DFT results

Calculations on hexagonal AlNaAsH (P6<sub>3</sub>mc) with HSE06 yield a lowest optical phonon at the zone centre (negative if imaginary) of 56.97 cm⁻¹.

Calculations on LaInAlSn (Pmmm) with PBEsol yield a formation energy of -0.5 eV per atom.